r²SCAN gives SrMg2Au4Al (R-3m, no. 166) an electronic DOS at the Fermi energy of 0.40 per eV per atom.

r²SCAN gives Pt2TlSn (Pmmn, no. 59) an electronic DOS at the Fermi energy of 0.36 per eV per atom.

r²SCAN predicts that Zr2Ni9In (P4/mmm, no. 123) has an electronic DOS at the Fermi energy of 0.47 per eV per atom.

r²SCAN gives RhPd3Ge4 (Pm, no. 6) an electronic DOS at the Fermi energy of 0.25 per eV per atom.

r²SCAN predicts that Pd5P2 (C2/c) has an electronic DOS at the Fermi energy of 0.28 per eV per atom.

r²SCAN gives Mn4Co2GeSi (P-4m2) an electronic DOS at the Fermi energy of 0.24 per eV per atom.

r²SCAN gives Zr3Co2 (C2/m) an electronic DOS at the Fermi energy of 0.73 per eV per atom.

r²SCAN gives Ba2Au6AlGe (Immm, no. 71) an electronic DOS at the Fermi energy of 0.30 per eV per atom.

r²SCAN predicts that MgTiCoPt (F-43m, no. 216) has an electronic DOS at the Fermi energy of 0.33 per eV per atom.

r²SCAN predicts that ScMgGaAl (Pmmm, no. 47) has an electronic DOS at the Fermi energy of 0.28 per eV per atom.

r²SCAN predicts that Sc4Ir2ZnGa (R-3m) has an electronic DOS at the Fermi energy of 0.43 per eV per atom.

r²SCAN predicts that Zr2CoCu (P2_1/m, no. 11) has an electronic DOS at the Fermi energy of 0.65 per eV per atom.